compound; case; method; remark; Y 3d5/2 core-electron binding energy (CEBE) from the adsorbate-free substrate's vacuum level on a scale anchored to one measured line [eV]
hydroxylated bixbyite Y2O3(111) surface with 3.1 bridging OH groups per nm²; "surface Y atom (bonded to 6 O, and to Cl of the adsorbate; 1.6 Å below the adsorbate-free surface's top heavy atom) beside the adsorbed product of the step O-H* + HfCl4 → O-HfCl3* + HCl, 0.52 nm⁻² coverage"; PBEsol ΔSCF on r2SCAN+rVV10 geometries; "its lab check passed, but had no case like this; its calibration, in a metal, may not carry over; the product may have lower forms; less sure for a transition metal in a compound"; 160.03